First-principles data

Task: estimate the DFT-r2SCAN result for BaCo2Ge2 [No. 139].
Answer: volume 20.2 Å3/atom

Task: estimate the DFT-r2SCAN result for BiRhRuO6 [No. 149].
Answer: D_calc 7.51 g cm⁻³, energy relative to competing phases 41 meV/atom, cohesive energy 4.53 eV/atom and DOS(EF) 0.51 per eV per atom

Task: estimate the DFT-r2SCAN result for LiFe2AlSi2 [No. 99].
Answer: D_calc 4.10 g cm⁻³, energy relative to competing phases 142 meV/atom, cohesive energy 4.12 eV/atom and DOS(EF) 0.34 per eV per atom

Task: estimate the DFT-HSE06 result for RhSbS3 [R-3].
Answer: calculated Eg 0.76 eV

Task: estimate the DFT-HSE06 result for Zr2Sb2O7 [Cc].
Answer: calculated Eg 4.04 eV

Q: What does r²SCAN+rVV10 give for Bi2FeTe5 [C2/m]?
A: The volume is 32.7 Å3/atom.

Q: What does r²SCAN+U give for MnFeSc2O6 [No. 11]?
A: The heat of formation is -2.90 eV/atom.

Task: estimate the r²SCAN+DMFT at 600 K with a fixed double counting, paramagnetic result for Nb2Fe [No. 164] (double counting: fixed, bands: r2scan, kelvin: 600).
Answer: energy gap from paramagnetic DMFT 0.0 eV, mass renormalisation factor within DMFT 1.30, Sommerfeld parameter γ per f.u. in dynamical mean-field theory (DMFT) 4.9 mJ/(mol K²), maximum single-axis long-lived local moment of the paramagnetic phase from DMFT 0.30 μ_B and largest equal-time local moment ⟨m_z²⟩^(1/2) from dynamical mean-field theory (DMFT) 1.77 μ_B

Q: What does PBEsol+DMFT at 600 K with U = 6.2 eV and a fixed double counting, paramagnetic give for Fe5Co3Ni2 [No. 166] (u: 6.2, double counting: fixed, bands: pbesol, kelvin: 600)?
A: The energy gap from paramagnetic DMFT is 0.0 eV, the maximum single-axis long-lived local moment of the paramagnetic phase from DMFT is 2.45 μ_B and the largest equal-time local moment ⟨m_z²⟩^(1/2) from dynamical mean-field theory (DMFT) is 2.70 μ_B.

Task: estimate the a fit to the RPA's screening (on r²SCAN's bands) result for Zn2SeS [No. 122].
Answer: reciprocal screening length 1.25 Å⁻¹

Q: What does optB86b-vdW give for TlAuSe [No. 62]?
A: The D_calc is 9.88 g cm⁻³ and the energy relative to competing phases is 11 meV/atom.

Task: estimate the the RPA on formation and cohesion (on r²SCAN's orbitals) result for MgB2C2 [No. 64].
Answer: RPA atomization energy per atom 5.61 eV/atom and E_f (RPA) -0.26 eV/atom

Q: What does DFT-r2SCAN give for MgCrC [No. 57]?
A: The magnetic moment is 0.00 μ_B/atom.

Task: estimate the r²SCANh result for CuCdO2 [No. 12].
Answer: magnetic moment 0.00 μ_B/atom

Q: What does r²SCAN+rVV10 give for SbBSeS3 [P212121]?
A: The D_calc is 3.55 g cm⁻³, the energy relative to competing phases is 118 meV/atom and the cohesive energy is 3.74 eV/atom.

Q: What does r²SCAN+rVV10 give for Nd2Tb4O8(O2) [No. 14] (remark: 4f moments left out)?
A: The magnetic moment is 0.00 μ_B/atom.

Q: What does derived from VASP (r²SCAN) and from the RPA on formation and cohesion (on r²SCAN's orbitals) give for Si2BP [No. 122]?
A: The absolute difference between the RPA and DFT formation energies is 0.02 eV/atom.

Q: What does DFT-PBEsol give for HoIr3 [No. 221]?
A: The D_calc is 19.41 g cm⁻³, the energy relative to competing phases is 176 meV/atom and the DOS(EF) is 1.09 per eV per atom.

Q: What does DFT-r2SCAN give for Sc2Pd3PtGa2 [P3m1]?
A: The bulk modulus is 139 GPa.

Task: estimate the DFT-r2SCAN result for Ca2Au2O3 [No. 63].
Answer: magnetic moment 0.00 μ_B/atom

Task: estimate the DFT-r2SCAN result for RbNdTc2O6 [R3] (remark: 4f moments left out).
Answer: maximum local magnetic moment 1.48 μ_B, saturation magnetisation μ_0M_s 0.00 T and min(E_non-FM) − EFM -314.1 meV per magnetic atom

Q: What does r²SCAN+rVV10 give for the (100) surface of Sb2Se2S [No. 62]?
A: The specific surface energy is 0.21 J/m2.

Q: What does DFT-r2SCAN give for ZrSnGe [No. 63]?
A: The volume is 22.8 Å3/atom.

Task: estimate the DFT-HSE06 result for Na2HgZrO4 [No. 13].
Answer: magnetic moment 0.00 μ_B/atom

Q: What does DFT-HSE06 give for LaYMn2As2Te2 [No. 25]?
A: The calculated Eg is 0.61 eV.

Task: estimate the DFT-r2SCAN result for LaTa2NbN6 [No. 62].
Answer: D_calc 8.47 g cm⁻³, energy relative to competing phases 1 meV/atom and cohesive energy 6.85 eV/atom

Q: What does DFT-r2SCAN give for CoCu [No. 187]?
A: The volume is 11.2 Å3/atom.

Task: estimate the r²SCAN+DMFT at 600 K with a fixed double counting result for VCrAl [No. 164] (double counting: fixed, bands: r2scan, kelvin: 600).
Answer: share of the density of states projected onto magnetic ions at the poorer gap edge in dynamical mean-field theory (0 if there is no gap or a wide band sets it) 0.00 %

Task: estimate the DFT-PBEsol result for the (310) surface of Co2Be [No. 140].
Answer: specific surface energy 2.97 J/m2

Task: estimate the DFT-r2SCAN result for AlTa3N6 [No. 8].
Answer: magnetic moment 0.00 μ_B/atom

Task: estimate the DFT-r2SCAN result for Mg3Mn2Ge2Te7 [No. 156].
Answer: magnetic moment 0.00 μ_B/atom

Q: What does DFT-HSE06 give for Mn2SiO6 [No. 60]?
A: The calculated Eg is 2.90 eV.